Relaxed structures from a DFT study of As on Si's site at the Si core of the basal 90° Shockley partial in SiC (P63mc)

They can include metastable forms and reference structures, such as a clean host or a free molecule. Learned potentials proposed many of the starting structures, and made any amorphous part.

The defect in the dipole's cell (AsC448Si447, charge -2, net moment 1 μB), relaxed in r2SCAN:
896
Lattice="19.5304 -20.1947 -1.4829 17.7455 20.1947 1.5496 0 0 12.3107" pbc="T T T"
C 7.014 -2.982 -0.082
Si 5.336 -2.255 -0.096
C 19.113 -17.969 -0.002
Si 20.905 -17.345 -0.014
C 15.695 -15.424 0.019
C 20.989 -15.449 0.004
Si 17.464 -14.803 0.015
Si 22.779 -14.824 0.004
C 17.503 -12.907 0.026
C 22.818 -12.918 0.025
Si 15.737 -12.28 0.03
Si 21.043 -12.284 0.026
Si 26.39 -12.307 0.044
C 10.429 -10.421 0.03
C 15.737 -10.397 0.04
C 21.053 -10.389 0.038
C 26.4 -10.391 0.047
Si 13.962 -9.784 0.04
Si 19.272 -9.759 0.041
Si 24.62 -9.74 0.042
C 8.648 -7.956 0.006
C 24.616 -7.825 0.049
Si 10.42 -7.362 0.039
C 31.817 -5.314 0.046
Si 6.936 -4.856 -0.031
Si 28.182 -4.55 0.047
C 33.746 -2.81 0.029
C 28.17 -2.581 0.04
Si 26.201 -2.068 0.044
Si 31.971 -2.139 0.033
C 13.94 -7.903 0.052
C 19.249 -7.863 0.053
C 29.974 -7.818 0.054
Si 15.695 -7.261 0.057
Si 21.022 -7.227 0.052
Si 26.401 -7.163 0.05
C 10.411 -5.511 0.06
C 15.641 -5.376 0.075
C 20.964 -5.338 0.061
C 26.384 -5.248 0.052
Si 12.138 -4.822 0.079
Si 17.389 -4.727 0.072
Si 22.736 -4.686 0.057
C 12.081 -2.935 0.123
C 17.27 -2.835 0.085
C 22.608 -2.797 0.061
Si 15.477 -2.219 0.105
Si 20.785 -2.183 0.069
C 15.244 -0.333 0.129
C 20.544 -0.302 0.071
Si 18.753 0.322 0.086
Si 10.319 -2.409 0.152
Si 13.422 0.279 0.184
C 9.895 -0.575 0.449
C 8.309 -0.56 1.102
Si 7.891 -2.393 1.443
C 2.94 -0.318 1.432
Si 4.763 0.293 1.377
C 4.943 2.185 1.44
Si 6.779 2.77 1.442
Si 18.248 -17.334 1.541
C 23.661 -15.469 1.539
Si 20.113 -14.811 1.547
Si 7.767 -7.356 1.539
C 7.78 -5.498 1.522
C 4.442 -2.877 1.455
Si 2.718 -2.214 1.465
Si 36.692 0.333 1.542
C 6.823 4.679 1.496
Si 10.43 10.449 1.543
C 15.802 12.31 1.538
C 21.101 12.281 1.536
Si 17.586 12.932 1.534
Si 22.873 12.883 1.536
Si 12.243 12.984 1.537
C 17.649 14.824 1.519
C 22.91 14.761 1.515
Si 14.101 15.491 1.523
Si 19.438 15.451 1.51
C 19.562 17.348 1.484
Si 17.817 17.996 1.495
C 18.335 -15.44 1.551
Si 14.834 -14.782 1.56
C 14.86 -12.895 1.567
C 20.155 -12.911 1.562
C 25.491 -12.941 1.576
Si 13.091 -12.28 1.569
Si 18.384 -12.283 1.566
Si 23.714 -12.29 1.568
C 13.088 -10.409 1.576
C 18.389 -10.393 1.578
C 23.727 -10.385 1.578
Si 11.313 -9.814 1.572
Si 16.613 -9.766 1.581
Si 21.943 -9.75 1.579
Si 27.292 -9.736 1.588
C 11.301 -7.949 1.578
C 16.587 -7.876 1.593
C 21.927 -7.848 1.589
C 27.297 -7.811 1.589
Si 13.053 -7.302 1.592
Si 18.351 -7.242 1.594
Si 23.707 -7.201 1.589
Si 29.08 -7.154 1.591
C 13.017 -5.426 1.614
C 18.291 -5.355 1.607
C 23.662 -5.307 1.595
C 29.094 -5.225 1.587
Si 9.542 -4.921 1.601
Si 14.75 -4.754 1.618
Si 20.051 -4.711 1.603
Si 25.445 -4.634 1.592
Si 30.926 -4.645 1.583
C 14.647 -2.86 1.643
C 19.924 -2.82 1.61
C 31.004 -2.752 1.575
C 25.339 -2.743 1.594
Si 18.119 -2.2 1.623
Si 34.676 -2.182 1.563
Si 23.475 -2.145 1.599
Si 29.206 -2.015 1.578
C 17.901 -0.316 1.631
C 23.166 -0.277 1.602
C 34.9 -0.291 1.555
C 29.621 -0.168 1.566
Si 21.389 0.336 1.609
Si 31.4 0.384 1.566
As 26.689 0.459 1.599
C 10.507 2.086 1.644
C 15.929 2.203 1.63
C 21.235 2.231 1.6
C 31.593 2.277 1.568
C 26.426 2.401 1.586
Si 12.3 2.771 1.637
Si 17.695 2.837 1.612
Si 22.981 2.871 1.592
Si 33.36 2.877 1.563
Si 28.183 3.003 1.576
C 12.235 4.675 1.596
C 17.61 4.727 1.591
C 22.916 4.759 1.582
C 28.18 4.861 1.575
Si 8.627 5.292 1.559
Si 14.019 5.334 1.591
Si 19.378 5.363 1.584
Si 24.666 5.417 1.579
Si 29.95 5.44 1.574
C 8.637 7.224 1.553
C 13.99 7.242 1.571
C 19.337 7.258 1.57
C 24.642 7.294 1.573
C 29.955 7.315 1.579
Si 12.204 7.87 1.565
Si 17.558 7.88 1.569
Si 22.87 7.887 1.569
Si 28.179 7.91 1.578
C 12.206 9.782 1.551
C 17.55 9.771 1.554
C 22.856 9.762 1.558
Si 15.777 10.41 1.551
Si 21.09 10.393 1.553
Si 26.398 10.372 1.566
C 9.557 -3.09 1.663
Si 12.865 -2.261 1.67
Si 16.096 0.309 1.657
C 12.571 -0.377 1.751
Si 10.703 0.185 1.886
Si 7.493 0.207 2.751
C 5.624 -0.36 2.886
Si 6.936 -4.856 3.047
C 7.014 -2.982 2.995
Si 5.336 -2.255 2.981
Si 2.079 0.321 2.982
C 7.686 2.106 2.97
C 2.249 2.214 3.002
Si 4.059 2.828 2.988
Si 5.932 5.337 3.036
Si 22.072 15.42 3.046
C 16.905 17.363 3.039
C 19.114 -17.969 3.076
Si 20.906 -17.345 3.064
C 15.697 -15.423 3.097
C 20.99 -15.449 3.082
Si 17.465 -14.802 3.093
Si 22.779 -14.824 3.082
C 17.503 -12.907 3.103
C 22.818 -12.918 3.102
Si 15.737 -12.279 3.107
Si 21.043 -12.284 3.103
Si 26.39 -12.307 3.121
C 10.429 -10.421 3.108
C 15.737 -10.397 3.117
C 21.053 -10.389 3.115
C 26.4 -10.391 3.124
Si 13.962 -9.784 3.118
Si 19.272 -9.759 3.119
Si 24.62 -9.739 3.12
C 8.648 -7.956 3.083
C 13.94 -7.902 3.13
C 19.249 -7.863 3.13
C 24.616 -7.825 3.126
C 29.974 -7.818 3.131
Si 10.42 -7.362 3.116
Si 15.695 -7.261 3.135
Si 21.022 -7.227 3.13
Si 26.401 -7.163 3.128
C 10.411 -5.511 3.138
C 20.964 -5.338 3.139
C 31.817 -5.314 3.122
C 26.384 -5.248 3.131
Si 17.389 -4.727 3.149
Si 22.736 -4.686 3.136
Si 28.182 -4.55 3.127
C 22.608 -2.797 3.14
C 33.747 -2.81 3.105
C 28.171 -2.581 3.125
Si 20.785 -2.183 3.148
Si 26.202 -2.068 3.142
Si 31.972 -2.139 3.111
C 32.262 -0.259 3.099
Si 34.045 0.347 3.093
Si 23.996 0.364 3.145
C 34.216 2.24 3.098
C 23.852 2.258 3.131
C 29.012 2.396 3.119
Si 9.544 2.695 3.136
Si 20.35 2.849 3.14
Si 25.567 2.948 3.14
Si 30.766 2.932 3.111
C 9.528 4.629 3.115
C 14.931 4.712 3.135
C 20.27 4.738 3.124
C 25.544 4.82 3.118
C 30.817 4.815 3.113
Si 11.32 5.301 3.126
Si 16.708 5.354 3.127
Si 22.031 5.376 3.12
Si 27.303 5.451 3.117
C 11.31 7.224 3.106
C 16.669 7.253 3.11
C 21.994 7.265 3.109
C 27.294 7.319 3.115
Si 9.531 7.873 3.092
Si 14.884 7.875 3.108
Si 20.22 7.88 3.107
Si 25.52 7.901 3.111
C 9.538 9.794 3.082
C 14.882 9.774 3.092
C 20.207 9.766 3.094
C 25.511 9.767 3.105
Si 13.105 10.422 3.088
Si 18.439 10.403 3.09
Si 23.739 10.379 3.096
C 13.129 12.331 3.077
C 18.459 12.299 3.075
C 23.74 12.255 3.08
Si 14.921 12.949 3.074
Si 20.236 12.916 3.072
C 14.981 14.842 3.063
C 20.293 14.806 3.053
Si 16.781 15.467 3.056
C 15.641 -5.376 3.152
Si 12.138 -4.822 3.157
C 12.081 -2.935 3.2
C 17.27 -2.835 3.163
Si 10.319 -2.409 3.23
Si 15.477 -2.219 3.182
C 15.244 -0.333 3.207
C 20.545 -0.302 3.151
C 25.737 -0.238 3.18
Si 18.753 0.322 3.164
Si 28.819 0.526 3.173
C 13.239 2.172 3.187
C 18.593 2.216 3.151
Si 15.014 2.819 3.166
Si 13.422 0.279 3.262
C 9.895 -0.575 3.526
C 8.309 -0.56 4.18
C 4.442 -2.877 4.533
Si 7.891 -2.393 4.52
Si 2.718 -2.214 4.542
C 2.94 -0.318 4.51
Si 4.762 0.293 4.454
C 4.943 2.185 4.517
Si 6.779 2.77 4.52
Si 18.251 -17.333 4.619
C 23.661 -15.469 4.616
C 18.336 -15.439 4.628
Si 14.834 -14.78 4.638
Si 20.114 -14.811 4.625
C 14.861 -12.894 4.645
C 20.155 -12.911 4.64
Si 13.091 -12.279 4.647
Si 18.385 -12.283 4.644
Si 23.714 -12.29 4.645
Si 11.313 -9.814 4.65
Si 7.767 -7.356 4.616
C 7.78 -5.498 4.6
Si 34.677 -2.182 4.641
C 34.9 -0.29 4.631
Si 36.693 0.333 4.618
C 31.601 2.277 4.647
Si 33.364 2.88 4.641
C 6.823 4.679 4.573
Si 8.627 5.292 4.636
C 8.637 7.224 4.63
C 13.99 7.242 4.649
C 19.337 7.258 4.648
Si 12.204 7.87 4.643
Si 17.558 7.88 4.646
Si 22.871 7.886 4.647
C 12.206 9.782 4.628
C 17.55 9.771 4.632
C 22.856 9.762 4.636
Si 10.43 10.449 4.621
Si 15.777 10.41 4.629
Si 21.09 10.393 4.63
Si 26.398 10.372 4.644
C 15.802 12.31 4.615
C 21.101 12.281 4.614
Si 17.586 12.932 4.611
Si 22.873 12.883 4.614
Si 12.243 12.984 4.613
C 17.649 14.824 4.596
C 22.91 14.761 4.593
Si 14.102 15.491 4.6
Si 19.438 15.451 4.588
C 19.562 17.348 4.561
Si 17.817 17.996 4.572
C 18.021 19.892 4.558
C 25.491 -12.941 4.654
C 13.088 -10.408 4.654
C 18.389 -10.393 4.655
C 23.727 -10.385 4.656
Si 16.613 -9.766 4.658
Si 21.943 -9.75 4.657
Si 27.292 -9.736 4.666
C 11.301 -7.949 4.656
C 16.587 -7.875 4.671
C 21.927 -7.849 4.666
C 27.297 -7.812 4.667
Si 13.052 -7.302 4.67
Si 18.351 -7.242 4.672
Si 23.707 -7.202 4.667
Si 29.081 -7.154 4.669
C 13.017 -5.426 4.692
C 18.291 -5.355 4.684
C 23.661 -5.309 4.673
C 29.096 -5.226 4.665
Si 9.542 -4.921 4.678
Si 14.75 -4.754 4.695
Si 20.051 -4.711 4.68
Si 25.444 -4.635 4.673
Si 30.929 -4.648 4.661
C 9.557 -3.09 4.74
C 14.646 -2.86 4.721
C 19.924 -2.82 4.688
C 31.014 -2.758 4.654
C 25.337 -2.748 4.677
Si 12.865 -2.261 4.748
Si 18.12 -2.2 4.7
Si 23.477 -2.146 4.68
Si 29.22 -2.019 4.663
C 17.901 -0.316 4.709
C 23.168 -0.279 4.684
C 29.697 -0.189 4.669
Si 16.096 0.309 4.735
Si 21.393 0.335 4.689
Si 31.44 0.381 4.651
Si 26.682 0.505 4.686
C 10.507 2.086 4.722
C 15.929 2.203 4.707
C 21.236 2.23 4.678
C 26.432 2.379 4.666
Si 12.3 2.771 4.715
Si 17.695 2.837 4.69
Si 22.983 2.869 4.673
Si 28.168 3.005 4.66
C 12.235 4.675 4.674
C 17.609 4.727 4.668
C 22.916 4.758 4.66
C 28.18 4.866 4.654
Si 14.019 5.334 4.669
Si 19.378 5.363 4.662
Si 24.667 5.417 4.659
Si 29.949 5.441 4.653
C 24.642 7.294 4.65
C 29.956 7.317 4.657
Si 28.179 7.91 4.656
C 12.571 -0.378 4.829
Si 10.702 0.185 4.964
Si 7.492 0.207 5.829
C 5.623 -0.36 5.963
C 7.686 2.106 6.048
Si 20.906 -17.344 6.142
Si 6.936 -4.856 6.124
C 7.013 -2.982 6.073
Si 5.336 -2.255 6.059
Si 2.08 0.321 6.059
C 2.249 2.214 6.079
Si 4.059 2.828 6.066
Si 5.932 5.337 6.114
Si 20.235 12.916 6.149
C 14.981 14.841 6.14
C 20.293 14.806 6.13
Si 22.072 15.42 6.124
Si 16.781 15.467 6.133
C 16.906 17.363 6.116
C 19.115 -17.968 6.154
C 15.697 -15.423 6.174
C 20.99 -15.449 6.16
Si 17.465 -14.802 6.17
Si 22.779 -14.824 6.159
C 17.503 -12.907 6.181
C 22.818 -12.918 6.18
Si 15.737 -12.279 6.185
Si 21.044 -12.284 6.181
Si 26.39 -12.307 6.199
C 10.429 -10.42 6.186
C 15.737 -10.397 6.195
C 21.053 -10.389 6.193
C 26.401 -10.391 6.202
Si 13.962 -9.783 6.196
Si 19.272 -9.759 6.196
Si 24.621 -9.74 6.198
C 8.648 -7.956 6.161
C 13.94 -7.902 6.207
C 19.249 -7.863 6.208
C 24.617 -7.826 6.204
C 29.974 -7.818 6.209
Si 10.42 -7.362 6.194
Si 15.695 -7.261 6.212
Si 21.022 -7.227 6.207
Si 26.402 -7.163 6.206
C 10.411 -5.511 6.215
C 15.641 -5.376 6.23
C 20.964 -5.338 6.216
C 31.819 -5.315 6.201
C 26.385 -5.249 6.208
Si 12.138 -4.822 6.235
Si 17.389 -4.727 6.227
Si 22.736 -4.686 6.214
Si 28.183 -4.549 6.204
C 17.269 -2.835 6.24
C 22.608 -2.798 6.218
C 33.752 -2.812 6.184
C 28.175 -2.584 6.199
Si 20.786 -2.184 6.226
Si 31.979 -2.14 6.189
Si 26.209 -2.047 6.212
C 20.546 -0.303 6.23
C 32.283 -0.262 6.184
C 25.783 -0.225 6.214
Si 18.754 0.322 6.243
Si 34.057 0.347 6.176
Si 24.028 0.358 6.217
Si 28.801 0.527 6.192
C 18.594 2.216 6.229
C 34.22 2.241 6.177
C 23.856 2.256 6.208
C 29.018 2.402 6.192
Si 9.543 2.695 6.214
Si 15.014 2.819 6.243
Si 20.351 2.849 6.217
Si 25.576 2.942 6.205
Si 30.767 2.933 6.188
C 9.528 4.629 6.193
C 14.931 4.712 6.212
C 20.27 4.738 6.202
C 25.545 4.821 6.196
C 30.82 4.817 6.189
Si 11.32 5.301 6.204
Si 16.708 5.354 6.205
Si 22.031 5.376 6.198
Si 27.302 5.453 6.194
C 11.31 7.224 6.184
C 16.669 7.253 6.187
C 21.994 7.265 6.187
C 27.294 7.321 6.193
Si 9.531 7.873 6.17
Si 14.884 7.876 6.185
Si 20.22 7.88 6.184
Si 25.52 7.902 6.189
C 9.538 9.794 6.159
C 14.882 9.774 6.17
C 20.207 9.766 6.171
C 25.51 9.768 6.183
Si 13.105 10.422 6.165
Si 18.439 10.403 6.168
Si 23.739 10.379 6.173
C 13.129 12.331 6.154
C 18.459 12.299 6.153
C 23.74 12.255 6.157
Si 14.921 12.948 6.152
C 12.081 -2.935 6.278
Si 10.319 -2.409 6.307
Si 15.477 -2.219 6.26
C 15.243 -0.334 6.285
Si 13.421 0.279 6.339
C 13.239 2.172 6.265
C 9.895 -0.575 6.604
C 8.309 -0.56 7.257
Si 4.762 0.293 7.532
C 4.442 -2.877 7.61
Si 7.891 -2.393 7.598
Si 2.718 -2.214 7.62
C 2.939 -0.318 7.588
C 4.943 2.185 7.595
Si 6.779 2.77 7.598
C 19.563 17.348 7.639
Si 17.818 17.996 7.65
C 18.021 19.892 7.635
Si 18.25 -17.333 7.697
C 23.661 -15.469 7.694
C 18.336 -15.439 7.706
Si 14.834 -14.781 7.715
Si 20.113 -14.811 7.702
C 14.86 -12.894 7.722
C 20.155 -12.911 7.717
C 25.491 -12.941 7.731
Si 13.091 -12.279 7.724
Si 18.384 -12.283 7.722
Si 23.714 -12.29 7.723
C 13.088 -10.409 7.732
C 18.389 -10.393 7.733
C 23.727 -10.385 7.734
Si 11.313 -9.814 7.727
Si 16.613 -9.766 7.736
Si 21.943 -9.75 7.734
Si 27.292 -9.736 7.744
C 11.301 -7.949 7.734
C 16.587 -7.876 7.749
C 21.927 -7.849 7.744
C 27.298 -7.812 7.744
Si 7.767 -7.356 7.694
Si 13.052 -7.302 7.748
Si 18.35 -7.242 7.749
Si 23.707 -7.201 7.744
Si 29.081 -7.154 7.746
C 7.78 -5.498 7.678
C 23.663 -5.308 7.75
C 29.096 -5.226 7.742
Si 25.446 -4.631 7.748
Si 30.929 -4.648 7.738
C 31.014 -2.757 7.73
C 25.341 -2.745 7.749
Si 34.679 -2.183 7.719
Si 29.217 -2.016 7.732
C 34.908 -0.291 7.712
C 29.683 -0.185 7.717
Si 36.697 0.333 7.697
Si 31.434 0.381 7.719
C 31.602 2.276 7.723
C 26.431 2.379 7.741
Si 22.987 2.867 7.747
Si 33.365 2.879 7.718
Si 28.168 3.001 7.73
C 6.822 4.679 7.651
C 17.609 4.727 7.746
C 22.917 4.758 7.737
C 28.18 4.865 7.73
Si 8.627 5.292 7.714
Si 14.019 5.334 7.747
Si 19.378 5.363 7.739
Si 24.668 5.416 7.734
Si 29.948 5.44 7.729
C 8.638 7.224 7.708
C 13.991 7.242 7.727
C 19.337 7.258 7.725
C 24.642 7.294 7.728
C 29.956 7.317 7.734
Si 12.204 7.87 7.721
Si 17.559 7.88 7.724
Si 22.871 7.887 7.724
Si 28.179 7.911 7.733
C 12.207 9.782 7.706
C 17.55 9.771 7.71
C 22.856 9.762 7.713
Si 10.43 10.449 7.698
Si 15.777 10.41 7.706
Si 21.09 10.393 7.708
Si 26.398 10.372 7.721
C 15.802 12.31 7.693
C 21.101 12.281 7.692
Si 17.585 12.932 7.689
Si 22.872 12.883 7.692
Si 12.243 12.983 7.692
C 17.649 14.824 7.674
C 22.91 14.761 7.671
Si 14.103 15.49 7.678
Si 19.438 15.451 7.666
C 13.017 -5.426 7.769
C 18.29 -5.355 7.762
Si 9.542 -4.921 7.756
Si 14.75 -4.754 7.773
Si 20.051 -4.711 7.758
C 9.557 -3.09 7.818
C 14.646 -2.86 7.799
C 19.923 -2.821 7.765
Si 12.865 -2.261 7.826
Si 18.119 -2.201 7.778
Si 23.482 -2.145 7.755
C 17.9 -0.316 7.786
C 23.179 -0.277 7.757
Si 16.096 0.309 7.812
Si 21.4 0.335 7.764
Si 26.665 0.501 7.762
C 10.507 2.086 7.799
C 15.929 2.203 7.785
C 21.237 2.23 7.755
Si 12.3 2.771 7.793
Si 17.695 2.837 7.767
C 12.235 4.675 7.751
C 12.571 -0.378 7.907
Si 10.702 0.185 8.041
Si 7.492 0.207 8.906
C 5.623 -0.36 9.041
Si 5.336 -2.255 9.137
Si 2.08 0.321 9.138
C 7.686 2.106 9.126
Si 4.059 2.828 9.144
C 19.113 -17.969 9.232
Si 20.905 -17.345 9.22
C 20.99 -15.449 9.237
Si 17.465 -14.803 9.248
Si 22.779 -14.824 9.237
C 8.648 -7.956 9.239
Si 6.936 -4.856 9.202
C 7.013 -2.982 9.15
Si 28.797 0.527 9.235
C 2.249 2.214 9.158
Si 5.932 5.337 9.192
Si 9.531 7.873 9.247
C 9.538 9.794 9.237
C 14.882 9.774 9.248
C 20.207 9.766 9.249
Si 13.105 10.422 9.243
Si 18.439 10.403 9.246
C 13.129 12.33 9.232
C 18.459 12.299 9.23
C 23.74 12.255 9.235
Si 14.921 12.948 9.23
Si 20.235 12.916 9.227
C 14.982 14.841 9.218
C 20.292 14.806 9.208
Si 22.072 15.42 9.202
Si 16.782 15.467 9.211
C 16.908 17.362 9.194
C 15.696 -15.423 9.251
C 17.503 -12.907 9.259
C 22.818 -12.918 9.258
Si 15.737 -12.279 9.263
Si 21.043 -12.284 9.259
Si 26.39 -12.307 9.277
C 10.429 -10.421 9.264
C 15.737 -10.397 9.273
C 21.053 -10.389 9.271
C 26.401 -10.391 9.28
Si 13.962 -9.784 9.273
Si 19.272 -9.759 9.274
Si 24.621 -9.74 9.275
C 13.94 -7.903 9.285
C 19.249 -7.863 9.286
C 24.616 -7.826 9.282
C 29.974 -7.818 9.287
Si 10.42 -7.362 9.272
Si 15.695 -7.261 9.29
Si 21.022 -7.227 9.285
Si 26.402 -7.164 9.283
C 10.411 -5.511 9.293
C 15.641 -5.376 9.308
C 20.964 -5.338 9.294
C 31.818 -5.315 9.278
C 26.385 -5.25 9.285
Si 12.138 -4.822 9.312
Si 17.389 -4.727 9.304
Si 22.736 -4.686 9.29
Si 28.183 -4.549 9.28
C 17.269 -2.835 9.318
C 22.608 -2.798 9.293
C 33.751 -2.812 9.261
C 28.174 -2.584 9.274
Si 15.477 -2.219 9.338
Si 20.786 -2.184 9.301
Si 31.978 -2.14 9.265
Si 26.209 -2.048 9.285
C 20.545 -0.303 9.303
C 32.28 -0.261 9.255
C 25.78 -0.225 9.301
Si 18.754 0.322 9.318
Si 34.055 0.347 9.251
Si 24.025 0.358 9.296
C 13.239 2.172 9.343
C 18.594 2.216 9.306
C 34.22 2.241 9.254
C 23.856 2.256 9.286
C 29.016 2.4 9.264
Si 9.543 2.695 9.291
Si 15.014 2.819 9.321
Si 20.351 2.849 9.293
Si 25.575 2.944 9.277
Si 30.766 2.932 9.261
C 9.528 4.629 9.27
C 14.931 4.712 9.29
C 20.27 4.738 9.279
C 25.545 4.821 9.273
C 30.819 4.816 9.266
Si 11.32 5.301 9.282
Si 16.708 5.354 9.282
Si 22.031 5.376 9.274
Si 27.302 5.452 9.269
C 11.31 7.224 9.261
C 16.669 7.253 9.265
C 21.994 7.265 9.264
C 27.294 7.321 9.271
Si 14.884 7.875 9.263
Si 20.22 7.88 9.262
Si 25.52 7.901 9.266
C 25.511 9.767 9.26
Si 23.739 10.379 9.251
C 12.081 -2.935 9.356
Si 10.319 -2.409 9.385
C 15.243 -0.334 9.362
Si 13.421 0.279 9.417
C 9.895 -0.575 9.682
C 8.309 -0.559 10.335
Si 4.763 0.293 10.61
C 4.442 -2.877 10.688
Si 7.891 -2.393 10.676
Si 2.718 -2.214 10.698
C 2.94 -0.318 10.666
C 4.943 2.185 10.673
Si 6.779 2.77 10.675
C 6.823 4.679 10.729
C 22.91 14.761 10.748
Si 19.438 15.451 10.743
C 19.563 17.348 10.717
Si 17.818 17.996 10.728
C 18.021 19.892 10.716
Si 18.248 -17.334 10.774
C 23.661 -15.469 10.772
C 18.335 -15.44 10.784
Si 14.833 -14.782 10.792
Si 20.113 -14.811 10.78
C 14.86 -12.895 10.8
C 20.155 -12.911 10.795
C 25.491 -12.941 10.809
Si 13.091 -12.28 10.802
Si 18.384 -12.283 10.799
Si 23.714 -12.29 10.801
C 13.088 -10.409 10.81
C 18.389 -10.393 10.811
C 23.727 -10.385 10.811
Si 11.312 -9.814 10.805
Si 16.613 -9.766 10.814
Si 21.943 -9.751 10.812
Si 27.292 -9.736 10.821
C 11.301 -7.949 10.811
C 16.587 -7.876 10.827
C 21.927 -7.849 10.822
C 27.297 -7.812 10.822
Si 7.767 -7.356 10.772
Si 13.052 -7.302 10.825
Si 18.351 -7.242 10.827
Si 23.707 -7.202 10.822
Si 29.081 -7.154 10.824
C 7.78 -5.498 10.755
C 13.017 -5.427 10.847
C 18.291 -5.355 10.84
C 23.661 -5.309 10.827
C 29.095 -5.226 10.82
Si 9.542 -4.921 10.833
Si 20.051 -4.711 10.835
Si 25.444 -4.635 10.823
Si 30.929 -4.648 10.816
C 19.924 -2.82 10.842
C 31.012 -2.758 10.807
C 25.336 -2.749 10.821
Si 34.676 -2.182 10.797
Si 23.475 -2.146 10.83
Si 29.218 -2.02 10.803
C 23.164 -0.279 10.83
C 34.899 -0.29 10.792
C 29.687 -0.189 10.77
Si 21.391 0.335 10.838
Si 36.692 0.333 10.776
Si 31.435 0.381 10.789
Si 26.67 0.506 10.833
C 21.235 2.23 10.832
C 31.599 2.276 10.799
C 26.429 2.38 10.817
Si 17.695 2.837 10.844
Si 22.983 2.869 10.821
Si 33.363 2.879 10.795
Si 28.167 3.003 10.801
C 12.235 4.675 10.829
C 17.61 4.727 10.823
C 22.916 4.758 10.814
C 28.18 4.865 10.807
Si 8.628 5.292 10.792
Si 14.019 5.334 10.824
Si 19.378 5.363 10.816
Si 24.667 5.417 10.81
Si 29.948 5.44 10.805
C 8.638 7.224 10.786
C 13.991 7.242 10.804
C 19.337 7.258 10.803
C 24.642 7.294 10.806
C 29.955 7.316 10.812
Si 12.204 7.87 10.799
Si 17.559 7.88 10.801
Si 22.87 7.887 10.802
Si 28.179 7.91 10.81
C 12.207 9.782 10.784
C 17.55 9.771 10.787
C 22.856 9.762 10.791
Si 10.43 10.449 10.776
Si 15.777 10.41 10.784
Si 21.09 10.393 10.786
Si 26.398 10.372 10.799
C 15.802 12.31 10.771
C 21.101 12.281 10.769
Si 17.585 12.932 10.767
Si 22.873 12.883 10.769
Si 12.243 12.983 10.769
C 17.649 14.824 10.752
Si 14.103 15.49 10.756
Si 14.75 -4.754 10.851
C 9.557 -3.09 10.896
C 14.646 -2.86 10.876
Si 12.865 -2.261 10.903
Si 18.119 -2.2 10.855
C 17.901 -0.316 10.863
Si 16.096 0.309 10.889
C 10.507 2.086 10.877
C 15.929 2.203 10.862
Si 12.3 2.771 10.87
C 12.571 -0.378 10.984
Si 10.703 0.185 11.119
Si 7.493 0.207 11.984
C 5.624 -0.36 12.119
Si 2.079 0.321 12.216
C 7.686 2.106 12.203
C 2.249 2.214 12.235
Si 4.059 2.828 12.221
C 32.259 -0.259 12.34
C 25.731 -0.238 12.331
Si 34.043 0.347 12.332
Si 28.812 0.524 12.272
C 34.215 2.24 12.333
C 29.01 2.394 12.339
Si 25.566 2.949 12.343
Si 30.765 2.931 12.339
C 9.528 4.629 12.348
C 30.816 4.814 12.343
Si 5.932 5.337 12.269
Si 27.303 5.451 12.346
C 11.31 7.224 12.339
C 16.669 7.253 12.343
C 21.994 7.265 12.342
C 27.294 7.319 12.349
Si 9.531 7.873 12.325
Si 14.884 7.875 12.341
Si 20.22 7.88 12.34
Si 25.52 7.901 12.344
C 9.538 9.794 12.315
C 14.882 9.774 12.326
C 20.207 9.766 12.327
C 25.511 9.767 12.338
Si 13.105 10.422 12.321
Si 18.439 10.403 12.323
Si 23.739 10.379 12.329
C 13.128 12.331 12.31
C 18.459 12.299 12.308
C 23.74 12.255 12.313
Si 14.921 12.948 12.308
Si 20.235 12.916 12.305
C 14.981 14.841 12.296
C 20.293 14.806 12.286
Si 22.072 15.42 12.279
Si 16.781 15.467 12.289
C 16.906 17.363 12.272
Si 23.992 0.365 12.366
C 13.239 2.172 12.42
C 18.593 2.216 12.384
C 23.851 2.259 12.364
Si 9.544 2.695 12.369
Si 15.014 2.819 12.399
Si 20.35 2.849 12.371
C 14.931 4.712 12.368
C 20.27 4.738 12.357
C 25.544 4.821 12.352
Si 11.32 5.301 12.359
Si 16.708 5.354 12.36
Si 22.031 5.376 12.352
C 18.021 19.892 13.792
